Within TM, ZrHf₄C₂N₃ (100) [C2/m, no. 12] (9.3 Å thick film) (remark: doubtful: it includes the strain energy of another functional's geometry) is found to have a surface energy σ of 3.25 J m⁻². Within r²SCAN, V₃TaO₁₀ [P1, no. 1] is found to have an alloy formation enthalpy from the C2/c parent compounds Ta₂O₅ and V₂O₅ of 7.769 meV atom⁻¹.